crystal; case; method; remark; result
Σ11 (995)/(-3 -3 13)[1-10] asymmetric tilt grain boundary in fcc Rh; -; r2SCAN + Landauer transport; "this method missed its lab check; a lower structure may exist; may depend on the cell's size"; "specific resistance 0.353 fΩ m²; mean electron reflection probability (incident from the (995) grain) 43.4 %; mean electron reflection probability (incident from the (-3 -3 13) grain) 46.3 %; Landauer conductance per area 1.271 ×10¹⁵ S/m²"
reaction GeFI₃(g) + e⁻ → GeI₃⁺(g) + F(g) + 2e⁻; -; CCSD(T)//ωB97X-D3(BJ); not checked against measurements; thermochemical threshold energy at 0 K 12.40 eV
non-crystalline Si₃N₄ with 4.3 surface NH₂ and 4.3 surface NH per square nanometer; "MoO2Cl2 adsorbed on a full inhibitor layer of butanoic acid (bound by nPrCOOH + NH2* → C4H7O2* + NH3; 4.3 per nm²), 1.16 nm² periodic slab model"; optB88-vdW//r2SCAN+rVV10; "not checked against measurements; one patch of a glass that a learned potential made; the slab has a lower form"; molecular adsorption energy (negative if bound) -0.98 eV
aqueous oxidation of the Si-H bond of Si-H at a corner of a ten-atom cage cut from silicon and capped with H, as on a (111) face (a cluster model of silicon) by HO2⁻; multistep oxidation in 1 M etchant with 3 extra explicit solvent waters; ωB97M-V/SMD//B3LYP-D4; "this method missed its lab check; probably too high, as this functional overestimates saddles with a long O-O bond"; "Gibbs energy barrier at 25 °C (largest rise from the reactants or any minimum reached first) 86.9 kJ/mol; log10 of the Eyring rate per bond in s⁻¹ (25 °C, 1 mol/L of etchant) -2.4; log10 of the second-order Eyring rate constant per bond in L mol⁻¹ s⁻¹ (25 °C, dilute limit) -2.4"
gas-phase formation of TiHF₃ and SiH₃SiH₂F from TiF₄ and Si₂H₆ via ligand exchange; -; PW6B95-D3(BJ)//ωB97X-D3(BJ); not checked against measurements; reaction enthalpy at 298 K 79.2 kJ/mol
aqueous cleavage of the Si-N bond of Si(NH2)2(OH)-NHSiH3 (a cluster model of silicon nitride) by NH2OH (by its O); 3 added explicit waters, c(etchant) = 1 mol/L, along the associative path; LC-ωPBE-D3(BJ)/SMD//B3LYP-D4; this method missed its lab check; "Gibbs energy of the reactant complex relative to the separated reactants (25 °C) 16.3 kJ/mol; Gibbs energy of the first transition state relative to the separated reactants (Si-O forms, 25 °C) 55.6 kJ/mol; Gibbs energy of the first intermediate relative to the separated reactants (adduct, 25 °C) 15.0 kJ/mol; Gibbs energy of the second intermediate relative to the separated reactants (adduct, 25 °C) -9.1 kJ/mol; Gibbs energy of the third transition state relative to the separated reactants (2 H transfers, 25 °C) 51.1 kJ/mol; Gibbs energy of the third intermediate relative to the separated reactants (adduct, 25 °C) 24.9 kJ/mol"
single gas-phase pair of neutral Ca and Y atoms; lowest-energy electronic solution found, vs. two non-interacting atoms; scalar-relativistic LDA; not checked against measurements; "interaction energy (0.25 Å apart) 8368.1 eV; interaction energy (0.3 Å apart) 5503.1 eV; interaction energy (0.35 Å apart) 3836.0 eV; interaction energy (0.4 Å apart) 2663.7 eV; interaction energy (0.45 Å apart) 1888.7 eV; interaction energy (0.5 Å apart) 1384.2 eV"
gas-phase dissociation Hf(OMe)4(NHMe2) → Hf(OMe)4 + HNMe2; -; PBE0-D3(BJ)//ωB97X-D3(BJ); not checked against measurements; bond dissociation energy at 0 K 0.71 eV
interfacial Co in the Mo(110)/Ti-TiN(111) coincidence interface (Ti-terminated TiN); substituting on the most open Mo site, one solute atom per 0.98 nm², matched at 14:13 surface cells, rotated by 0.8°, TiN strained by 0.2% and -2.7%; DFT-r2SCAN; "not checked against measurements; an idealized interface, with no sites tried inside the TiN"; segregation energy from a substitutional site in bulk Mo (negative if bound) -0.07 eV
POCl₃ adsorbate on the clean (111) surface of copper; adsorbed as the whole molecule, 1.14 per square nanometre; rev-vdW-DF2; at best metastable, as a reacted form is lower in r2SCAN+rVV10; shortest bond from adsorbate O to surface Cu 2.27 Å
non-crystalline In–Ga–Zn oxide with [In]:[Ga]:[Zn] = 2:2:1; "O atom (bonded to 3 In and 1 Ga; 3.98 Å from the defect) at interstitial H (charge -1; as a hydroxyl; nearest metals Ga at 2.3 Å, In at 2.6 Å, In at 2.7 Å, Ga at 2.7 Å and In at 2.9 Å)"; LAK on r2SCAN geometries; "such values missed their lab check; a learned potential made the glass; the structure isn't a minimum in HSE06; metals trap two of the electrons, and in HSE06 such forms are almost never as stable as charge +1"; quadrupole coupling C_Q of ¹⁷O 2.72 MHz
amorphous InGaZnO4 (cooled at 270 K/ps); "Zn atom (bonded to 4 O; 2.00 Å from the defect) at an O vacancy (charge +2; the missing O was bonded to 2 In and 1 Zn; nearest metals Zn at 2.0 Å, In at 2.5 Å, In at 2.6 Å, Zn at 2.8 Å and Zn at 3.0 Å)"; DFT-r2SCAN; "not checked against measurements; a learned potential made the glass; includes a lasting rearrangement of the glass; without the cell's charged background, about 0.2 eV higher per unit of positive charge; with the core hole its sign may differ"; "initial-state Zn 1s binding-energy shift (relative to its element's mean in the defect-free film) -0.20 eV; initial-state Zn 1s binding-energy shift (relative to the same atom without the defect) -0.07 eV"